Computed values

When GdZrCo12P7 (P-6, #174) is calculated with PBE+U, the ΔH_f is -0.80 eV atom⁻¹.